MFM capacitor at V = 0 (film: Pca21 Hf$_{0.5}$Zr$_{0.5}$O$_2$ (001), both electrodes: Mo (110)), 8 cation planes thick, ordered alloy, bcc Mo strained to fit the film, abrupt single-domain model, polarization counted from cubic fluorite, with 1/2 N added for each outermost cation at its top interface, at the bottom electrode by RPBE on r2SCAN+rVV10 geometries (remark: the same calculation in r2SCAN+rVV10 missed its lab check; includes any change in the interface's bonding) -> change in the interfacial barrier E$_C$ − E$_F$ on ferroelectric switching (P away from minus toward the electrode) 0.12 eV
short-circuited capacitor of tetragonal P4mm KNbO$_3$(001) with TiC(001) electrodes, 16 cation planes thick, ending in NbO2 below and KO above, rock-salt TiC strained to fit the film, abrupt single-domain model, at the bottom electrode by PBEsol on r2SCAN+rVV10 geometries (remark: the same calculation in r2SCAN+rVV10 missed its lab check; the electrode is strained by up to 8.1%; sensitive to the k-mesh; carriers spilled into the film in r2SCAN+rVV10, so barriers and fields reflect a pinned band edge, not the interface; includes any change in the interface's bonding) -> change in the interfacial barrier E$_C$ − E$_F$ on ferroelectric switching (P away from minus toward the electrode) 0.48 eV
MFM capacitor at V = 0 (film: Pca21 Hf$_{0.5}$Zr$_{0.5}$O$_2$ (001), both electrodes: W (110)), 8 cation planes thick, ordered alloy, bcc W strained to fit the film, abrupt single-domain model, polarization counted from cubic fluorite, with Y in place of all the outermost cations and 1/2 O removed for each outermost cation at its top interface, at the bottom electrode by RPBE on r2SCAN+rVV10 geometries (remark: the same calculation in r2SCAN+rVV10 missed its lab check; includes any change in the interface's bonding) -> change in the interfacial barrier E$_C$ − E$_F$ on ferroelectric switching (P away from minus toward the electrode) -0.48 eV
wurtzite AlN(0001) film sandwiched between two Mo(110) electrodes under short-circuit boundary conditions, t$_{FE}$ = 6 cation layers, Mo (bcc) strained to the FE, abrupt interfaces, single domain by PBEsol on r2SCAN+rVV10 geometries (remark: the same calculation in r2SCAN+rVV10 missed its lab check; the film is so thin that its interfaces distort its middle; includes any change in the interface's bonding) -> change in the interfacial barrier E$_C$ − E$_F$ on ferroelectric switching (P away from minus toward the electrode) -0.61 eV
short-circuited metal-ferroelectric-metal capacitor of P4mm KNbO$_3$(001) with MoO$_2$-terminated SrMoO$_3$(001) as the metal, 17 cation layers, KO-terminated, cubic perovskite SrMoO$_3$ strained to match the film, abrupt interfaces, single domain by spin-polarized r2SCAN+rVV10 on geometries relaxed without spin (remark: the same calculation in r2SCAN+rVV10 missed its lab check; sensitive to the k-mesh; carriers spilled into the film in r2SCAN+rVV10, so barriers and fields reflect a pinned band edge, not the interface; includes any change in the interface's bonding) -> change in the interfacial barrier E$_C$ − E$_F$ on ferroelectric switching (P away from minus toward the electrode) 0.51 eV
a shorted capacitor of wurtzite AlN (0001) between Ni(110) electrodes, 8 cation planes thick, fcc Ni strained to fit the film, abrupt single-domain model by PBEsol on r2SCAN+rVV10 geometries (remark: the same calculation in r2SCAN+rVV10 missed its lab check; includes any change in the interface's bonding) -> change in the interfacial barrier E$_C$ − E$_F$ on ferroelectric switching (P away from minus toward the electrode) 0.53 eV
a shorted capacitor of wurtzite Al0.67Sc0.33N (0001) between Al(111) electrodes, 8 cation planes thick, ordered alloy with zigzag chains of the rarer cation, fcc Al strained to fit the film, abrupt single-domain model, with 1/3 H added for each outermost cation at its top interface, at the top electrode by r2SCAN+rVV10 (remark: this method missed its lab check; an electrode reconstructed; includes any change in the interface's bonding) -> change in the interfacial barrier E$_C$ − E$_F$ on ferroelectric switching (P away from minus toward the electrode) 0.10 eV, change in electron barrier height on polarisation reversal (away from the electrode minus towards it, rescaled to a thick film) 0.10 eV, λ$_{eff}$ of the electrode/film interface 0.004 Å
shorted thin-film capacitor of wurtzite-structured Al$_{0.67}$Sc$_{0.33}$N(0001) with Co-terminated CoAl(001) as top and bottom electrodes, 8 cation layers, cation-ordered alloy with the minority species in zigzag chains, CsCl-structured CoAl strained into lattice match with the film, sharp-interface monodomain model by spin-polarized r2SCAN+rVV10 on geometries relaxed without spin (remark: the same calculation in r2SCAN+rVV10 missed its lab check; sensitive to spin; includes any change in the interface's bonding) -> change in the interfacial barrier E$_C$ − E$_F$ on ferroelectric switching (P away from minus toward the electrode) 0.92 eV
wurtzite Al$_{0.67}$Sc$_{0.33}$N(0001) film sandwiched between two Pt(111) electrodes under short-circuit boundary conditions, 8 cation planes thick, ordered alloy with zigzag chains of the rarer cation, fcc Pt strained to fit the film, abrupt single-domain model, with 1/3 N added for each outermost cation at its top interface, at the bottom electrode by TASK on r2SCAN+rVV10 geometries (remark: the same calculation in r2SCAN+rVV10 missed its lab check; includes any change in the interface's bonding) -> change in the interfacial barrier E$_C$ − E$_F$ on ferroelectric switching (P away from minus toward the electrode) -0.34 eV
short-circuited LaNiO$_3$(001)/ZrO$_2$(001)/LaNiO$_3$(001) capacitor with a polar Pca2_1 film and LaO-terminated electrodes, 8 cation planes thick, cubic perovskite LaNiO3 strained to fit the film, abrupt single-domain model, polarization counted from cubic fluorite by spin-polarized r2SCAN+rVV10 on geometries relaxed without spin (remark: the same calculation in r2SCAN+rVV10 missed its lab check; the electrode is strained by up to 5.7%; an electrode reconstructed; includes any change in the interface's bonding) -> change in the interfacial barrier E$_C$ − E$_F$ on ferroelectric switching (P away from minus toward the electrode) 0.34 eV
short-circuited metal-ferroelectric-metal capacitor with (001)-oriented Pca21 Hf$_{0.5}$Zr$_{0.5}$O$_2$ and TaN(110) electrodes, film thickness 8 cation planes, ordered cation arrangement, misfit strain taken up by rock-salt TaN, sharp interfaces, no domain walls, P measured from cubic fluorite by PBEsol on r2SCAN+rVV10 geometries (remark: the same calculation in r2SCAN+rVV10 missed its lab check; includes any change in the interface's bonding) -> change in the interfacial barrier E$_C$ − E$_F$ on ferroelectric switching (P away from minus toward the electrode) 0.61 eV
a shorted capacitor of polar (Pca21) Hf0.5Zr0.5O2 (001) between Ti-ended TiN(111) electrodes, 8 cation planes thick, ordered alloy, rock-salt TiN strained to fit the film, abrupt single-domain model, polarization counted from cubic fluorite, with 1 O removed for each outermost cation at its top interface, at the bottom electrode by TASK on r2SCAN+rVV10 geometries (remark: the same calculation in r2SCAN+rVV10 missed its lab check; a band edge is near the Fermi level in r2SCAN+rVV10, so carriers may spill into the film; includes any change in the interface's bonding) -> change in the interfacial barrier E$_C$ − E$_F$ on ferroelectric switching (P away from minus toward the electrode) 0.38 eV